First-principles data

clean (111) surface of iridium, surface Ir atom (bonded to 9 Ir, and to Cl of the adsorbate; level with the adsorbate-free surface's top heavy atom; one of 3 alike) beside the adsorbed product of the step MoO2Cl2 → MoO2Cl* + Cl*, coverage = 0.98/nm2 / r2SCAN+rVV10 (remark: the product may have lower forms) / d_min(Ir–Ir) 2.63 Å / Ir-Ir bond length (max) 2.82 Å / length of the Ir-Cl bond to the adsorbed species 2.51 Å